Calculated properties

BaIn4, (100) film, about 7 Å thick, with Li for the outermost In; GGA-PBEsol; mean distance to the closest neighbouring atom: 2.956 angstrom; vertical distance between the top and bottom atoms: 5.343 angstrom; minimum distance d_min from a substitution site to any atom in the rest of the slab: 2.673 angstrom
CdI2-type GeI2, sheet, 1 layer; rev-vdW-DF2; mean distance to the closest neighbouring atom: 3.014 angstrom; vertical distance between the top and bottom atoms: 3.530 angstrom; unit-cell parameter a: 4.232 angstrom
PtSnS2Se2 (Pm), sheet, 1 layer; PBE+D3(BJ); mean distance to the closest neighbouring atom: 2.478 angstrom; vertical distance between the top and bottom atoms: 2.934 angstrom; unit-cell parameter a: 3.688 angstrom; lattice constant b: 6.365 angstrom
SrSnS3 (Pnma), (010) surface, 3.9 Å film; GGA-PBEsol; mean distance to the closest neighbouring atom: 2.487 angstrom; slab thickness between the outermost nuclei: 3.123 angstrom; minimum nearest-neighbour distance: 2.354 angstrom
tetragonal Zr2Cu(110) surface, 4.5 Å film; GGA-PBEsol; mean distance to the closest neighbouring atom: 2.615 angstrom; slab thickness between the outermost nuclei: 2.081 angstrom; minimum nearest-neighbour distance: 2.615 angstrom
AlIn2NSb2(100) surface (I-4m2), 6.2 Å film; GGA-PBEsol; mean distance to the closest neighbouring atom: 2.424 angstrom; slab thickness between the outermost nuclei: 5.191 angstrom; minimum nearest-neighbour distance: 2.132 angstrom
Sn2HfTeS4Se, sheet; GGA-PBEsol; mean distance to the closest neighbouring atom: 2.589 angstrom; vertical distance between the top and bottom atoms: 3.383 angstrom; unit-cell parameter a: 3.661 angstrom; lattice constant b: 19.73 angstrom; average distance d_avg from S to the 3 nearest atoms: 2.571 angstrom; average distance d_avg from Te to the 3 nearest atoms: 2.923 angstrom
WTiGe2Si2(100) surface (C2), 8.3 Å film; GGA-PBEsol; mean distance to the closest neighbouring atom: 2.528 angstrom; slab thickness between the outermost nuclei: 6.701 angstrom; minimum nearest-neighbour distance: 2.458 angstrom
SrMn2As2 (P-3m1), (11-20) surface, 7.9 Å film; GGA-PBEsol (remark: not the ground state); mean distance to the closest neighbouring atom: 2.499 angstrom; slab thickness between the outermost nuclei: 6.329 angstrom; minimum nearest-neighbour distance: 2.359 angstrom
lead tin oxide (Pb3SnO4) (Pm), sheet, 1 layer; PBE+D3(BJ); mean distance to the closest neighbouring atom: 2.200 angstrom; vertical distance between the top and bottom atoms: 2.775 angstrom; unit-cell parameter a: 4.681 angstrom; lattice constant b: 5.607 angstrom
NiIrGeSi(110) surface (Pmm2), 9.1 Å film; r²SCAN; mean distance to the closest neighbouring atom: 2.374 angstrom; slab thickness between the outermost nuclei: 7.035 angstrom; minimum nearest-neighbour distance: 2.329 angstrom
Ga2BAsSb2 (Imm2), (100) surface, 5.9 Å film; GGA-PBEsol; mean distance to the closest neighbouring atom: 2.280 angstrom; slab thickness between the outermost nuclei: 4.621 angstrom; minimum nearest-neighbour distance: 2.043 angstrom
Fe, (001) film, about 10 Å thick, with Co for the outermost Fe; GGA-PBE; mean distance to the closest neighbouring atom: 2.419 angstrom; vertical distance between the top and bottom atoms: 8.460 angstrom; minimum distance d_min from a substitution site to any atom in the rest of the slab: 2.391 angstrom
rock-salt PbSe (Fm-3m), (001) surface, 6.1 Å film; GGA-PBEsol; mean distance to the closest neighbouring atom: 2.794 angstrom; slab thickness between the outermost nuclei: 2.844 angstrom; minimum nearest-neighbour distance: 2.794 angstrom
bismuth telluride (Bi2Te3) (R-3m), sheet, 3 layers; PBE+D3(BJ); mean distance to the closest neighbouring atom: 3.100 angstrom; vertical distance between the top and bottom atoms: 27.82 angstrom; mean interlayer distance: 10.14 angstrom
monoclinic TaBiBa2O6(010) surface, 6.1 Å film; r²SCAN; mean distance to the closest neighbouring atom: 2.105 angstrom; slab thickness between the outermost nuclei: 4.915 angstrom; minimum nearest-neighbour distance: 1.843 angstrom
GaAl2As3 (Immm), (001) surface, 22.4 Å film; GGA-PBEsol; mean distance to the closest neighbouring atom: 2.585 angstrom; slab thickness between the outermost nuclei: 20.93 angstrom; minimum nearest-neighbour distance: 2.505 angstrom
NiFe, (001) film, about 9 Å thick ({10-10} on the underlying hexagonal axes), with Ru for the outermost Fe; GGA-PBEsol; mean distance to the closest neighbouring atom: 2.477 angstrom; vertical distance between the top and bottom atoms: 7.260 angstrom; minimum distance d_min from a substitution site to any atom in the rest of the slab: 2.485 angstrom
CsScF4 (I-4m2), (100) surface, 16.2 Å film; GGA-PBEsol; mean distance to the closest neighbouring atom: 2.092 angstrom; slab thickness between the outermost nuclei: 14.85 angstrom; minimum nearest-neighbour distance: 1.918 angstrom
NbTaC2 (P4/mmm), (110) surface, 11.1 Å film; GGA-PBEsol; mean distance to the closest neighbouring atom: 2.167 angstrom; slab thickness between the outermost nuclei: 9.040 angstrom; minimum nearest-neighbour distance: 2.089 angstrom
β-NaFeO2-type MgSiN2(010) surface, 9.7 Å film; r²SCAN; mean distance to the closest neighbouring atom: 1.786 angstrom; slab thickness between the outermost nuclei: 8.422 angstrom; minimum nearest-neighbour distance: 1.634 angstrom
Mn2Ba2OSe2F2(100) surface (I4/mmm), 8.5 Å film; GGA-PBEsol; mean distance to the closest neighbouring atom: 2.361 angstrom; slab thickness between the outermost nuclei: 6.534 angstrom; minimum nearest-neighbour distance: 1.867 angstrom
copper arsenide (Cu2As) (P4/nmm), (100)-oriented surface, 9.4 Å film; GGA-PBEsol; mean distance to the closest neighbouring atom: 2.415 angstrom; slab thickness between the outermost nuclei: 7.772 angstrom; minimum nearest-neighbour distance: 2.370 angstrom
Ga3InSe2S2 (Pm), sheet, 1 layer; PBE+D3(BJ); mean distance to the closest neighbouring atom: 2.421 angstrom; vertical distance between the top and bottom atoms: 5.248 angstrom; unit-cell parameter a: 3.753 angstrom; lattice constant b: 13.00 angstrom
intermetallic Be3Ni(100) surface (I4/mmm), 4.7 Å film; GGA-PBEsol; mean distance to the closest neighbouring atom: 2.165 angstrom; slab thickness between the outermost nuclei: 3.036 angstrom; minimum nearest-neighbour distance: 2.146 angstrom
magnesium cadmium oxide (Mg2CdO3) (C2/m), (100)-oriented surface, 19.8 Å film; GGA-PBEsol; mean distance to the closest neighbouring atom: 2.124 angstrom; slab thickness between the outermost nuclei: 17.76 angstrom; minimum nearest-neighbour distance: 2.019 angstrom
rutile IrO2(100) surface, 9.0 Å film; GGA-PBEsol; mean distance to the closest neighbouring atom: 1.951 angstrom; slab thickness between the outermost nuclei: 8.695 angstrom; minimum nearest-neighbour distance: 1.939 angstrom
InAlAsSb (R3m), (11-20) surface, 3.9 Å film; GGA-PBEsol; mean distance to the closest neighbouring atom: 2.527 angstrom; slab thickness between the outermost nuclei: 3.496 angstrom; minimum nearest-neighbour distance: 2.411 angstrom
GaInAsSb(11-20) surface (R3m), 6.6 Å film; GGA-PBE; mean distance to the closest neighbouring atom: 2.612 angstrom; slab thickness between the outermost nuclei: 5.250 angstrom; minimum nearest-neighbour distance: 2.509 angstrom
tin bismuth niobium oxide (Sn2BiNbO6) (R3), sheet, 2 layers; r2SCAN+rVV10; mean distance to the closest neighbouring atom: 2.064 angstrom; vertical distance between the top and bottom atoms: 11.08 angstrom; mean interlayer distance: 6.673 angstrom
NaNbO3 (R3c), (11-20) surface, 5.5 Å film; r²SCAN; mean distance to the closest neighbouring atom: 1.968 angstrom; slab thickness between the outermost nuclei: 4.323 angstrom; minimum nearest-neighbour distance: 1.775 angstrom
Si2CGe(100) surface (Pmn21), 10.1 Å film; GGA-PBEsol; mean distance to the closest neighbouring atom: 1.990 angstrom; slab thickness between the outermost nuclei: 9.657 angstrom; minimum nearest-neighbour distance: 1.799 angstrom